First-principles data

## amorphous InGaZnO4 (cooled at 270 K/ps), Ga atom (neighbours O at 1.78, 1.80 and 1.80 Å; nearest metal Ga at 3.17 Å; 2.43 Å from the defect) at an O vacancy (charge +2; the missing O was bonded to 1 In, 1 Ga and 2 Zn; nearest metals In at 2.2 Å, Ga at 2.4 Å, Zn at 2.4 Å, Zn at 2.5 Å and In at 3.6 Å)
DFT (r2SCAN) results
remark: not checked against measurements; a learned potential made the glass; without the cell's charged background, about 0.2 eV higher per unit of positive charge; with the core hole its sign may differ
initial-state Ga 1s core-level shift (CLS) from the mean Ga binding energy in the defect-free film: 1.43 eV
Ga 1s binding energy shift in the initial-state approximation, relative to the same atom without the defect: 1.25 eV